Computed values

Within DFT-PBEsol, Ti3ZrN4 (P4/mmm) is found to have an electronic DOS in a window of about ±0.2 eV centered on the Fermi energy of 0.406 states/eV per atom. Within DFT-PBEsol, a (0001)-oriented film of elemental antimony (Sb) (approximately 15 Å thick) is found to have an electronic DOS in a window of about ±0.2 eV centered on the Fermi energy of 0.122 states/eV per atom. LuAuSn (F-43m) was studied in vdW-DF-C09, where its electronic DOS in a window of about ±0.2 eV centered on the Fermi energy equals 0.080 states/eV per atom. The (010) face of Pd3P (Pnma) (11.1 Å thick film) was studied in DFT-r2SCAN, where its electronic DOS in a window of about ±0.2 eV centered on the Fermi energy equals 0.325 states/eV per atom. The (0001) face of Mo2As2O (R-3m) (18.9 Å thick film) was studied in DFT-PBE, where its electronic DOS in a window of about ±0.2 eV centered on the Fermi energy equals 0.818 states/eV per atom. The (11-20) face of IrRu (P-6m2) (6.8 Å thick film) was studied in DFT-PBE, where its electronic DOS in a window of about ±0.2 eV centered on the Fermi energy equals 1.390 states/eV per atom. The (100) face of cuprostibite (dicopper antimonide) (6.1 Å thick film) was studied in DFT-PBEsol, where its electronic DOS in a window of about ±0.2 eV centered on the Fermi energy equals 0.623 states/eV per atom. Within DFT-r2SCAN, the (100) face of tricobalt boride (Co3B) (Pnma) (7.6 Å thick film) is found to have an electronic DOS in a window of about ±0.2 eV centered on the Fermi energy of 0.767 states/eV per atom, a spin polarisation near the Fermi level of -50.61 % and a largest on-site spin moment of 1.819 Bohr magnetons. Within DFT-PBEsol, PdNiSi2 (P21/m) is found to have an electronic DOS in a window of about ±0.2 eV centered on the Fermi energy of 0.326 states/eV per atom. The (001) surface of Ti2MoSi6 (C222) (6.5 Å film) was studied in DFT (LDA), where its electronic DOS in a window of about ±0.2 eV centered on the Fermi energy equals 0.892 states/eV per atom. Within DFT-PBE, the (110) face of WGeSi (I4mm) (9.2 Å thick film) (remark: doubtful) is found to have an electronic DOS in a window of about ±0.2 eV centered on the Fermi energy of 0.562 states/eV per atom. Within DFT (LDA), the (010) face of NbTa2N3 (Ima2) (4.5 Å thick film) is found to have an electronic DOS in a window of about ±0.2 eV centered on the Fermi energy of 0.879 states/eV per atom.